Simulation summary

Formula  Symmetry  Functional  Density [g/cm³]  States at Fermi level [per eV per atom]
cubic Ga6Pt7Sc4  Im-3m  DFT-PBEsol  11.88  0.30